[SevenNet-0 (machine-learned potential)] MnCo2 in Fd-3m: incompressibility = 117 GPa
[SevenNet-l3i5 (machine-learned potential)] NiVP2 in P63/mmc: incompressibility = 201 GPa